R3m-structured InGaZnO4 with 4.9×10²⁰ Ta atoms per cubic centimeter in place of 4% of its In atoms, Ga and Zn on separate crystal planes, periodically arranged neutral dopants, cell fixed to the undoped r2SCAN one, spin-orbit interaction omitted by r2SCAN meta-GGA (remark: not checked against measurements) → mean energy of the Ta d level in the conduction band (above the valence band edge) 3.47 eV, bottom of the Ta d level in the conduction band (above the valence band edge) 3.27 eV, top of the Ta d level in the conduction band (above the valence band edge) 3.69 eV, filling of the Ta d level in the conduction band 0.0 %, share on Ta of the Ta d level in the conduction band 54 %